compound  space group  theory  remark  Pugh's ratio B/G  longitudinal sound velocity [km s⁻¹]  vt [km s⁻¹]  average elastic wave velocity vm [km s⁻¹]  Debye temp. [K]  minimal lattice thermal conductivity (k_min) [W/mK]
TiTa₄Nb  P-3m1, No. 164  r2SCAN meta-GGA  metallic, and in good metals electrons carry most of the heat  3.60  4.24  1.91  2.15  245  0.65
Ca₃Ni  Pnma, No. 62  r2SCAN meta-GGA  metallic, and in good metals electrons carry most of the heat  1.92  4.08  2.26  2.52  236  0.47
TmCrTeO₆  P-31c, No. 163  r²SCAN+U  -  1.95  6.47  3.57  3.98  519  1.5
CuTcO₄  Cmcm, No. 63  r2SCAN meta-GGA  -  2.06  3.85  2.09  2.33  295  0.81
Sc₃Co₂In₄  P-6, No. 174  r2SCAN meta-GGA  metallic, and in good metals electrons carry most of the heat  1.61  4.69  2.73  3.03  338  0.79
CrNiSb2  P-3m1  r2SCAN meta-GGA  metallic, and in good metals electrons carry most of the heat  1.83  4.52  2.54  2.83  315  0.75
BaAuO₂  C2/m, No. 12  r2SCAN meta-GGA  -  3.13  3.73  1.77  1.99  226  0.59
Ba2GeN2  Cmce  r2SCAN meta-GGA  metallic, and in good metals electrons carry most of the heat  2.52  3.73  1.90  2.13  225  0.53